Calculated properties

DFT-r2SCAN predicts that monoclinic MgGa4Al [C2/m] has a L* (CIELAB colour) of 94, a redness (a*) of -2, a b* of -1 and a C*ab of 2.